Computed values

Within r²SCAN-D4//ωB97X-D3(BJ), gaseous AlH2(NEtMe2) (name: (ethyldimethylamine)dihydridoaluminium) (remark: not checked against measurements) is found to have an ionisation energy (vertical) of 6.14 eV, an AIE of 5.20 eV, an adiabatic EA of 0.15 eV and a first VDE of the corresponding monoanion of 0.64 eV. gaseous InH2 (name: indium dihydride) was studied in CCSD(T)//ωB97X-D3(BJ) (remark: not checked against measurements), where its ionisation energy (vertical) equals 7.56 eV, its AIE equals 6.68 eV, its EA_v equals 0.98 eV, its adiabatic EA equals 1.41 eV and its first VDE of the corresponding monoanion equals 1.71 eV. gaseous GaH3(PMe3) (name: trihydrido(trimethylphosphine)gallium) was studied in B2GP-PLYP-D3(BJ)//ωB97X-D3(BJ) (remark: not checked against measurements), where its ionisation energy (vertical) equals 9.45 eV and its AIE (cation is a loosely bound fragment complex) equals 7.45 eV. gaseous CuF2 (name: copper difluoride) was studied in CCSD(T)//ωB97X-D3(BJ), where its ionisation energy (vertical) equals 13.43 eV.